compound & system & method & d_avg(Sr–O) [Å] & d_avg(Sr–C) [Å] & closest approach of carbon and hydrogen atoms in different molecules [Å] & min. intermol. H-H dist. [Å] & min. intermol. C-C dist. [Å] \\
\hline
solid Sr(C5Me5)2(C4H10O) (C4H10O has SMILES CCOCC) & molecular crystal, space group P212121, 4 formula units per primitive cell, an ordered model of a disordered crystal & rev-vdW-DF2 & 2.558 & 2.814 & 2.40 & 2.09 & 3.42 \\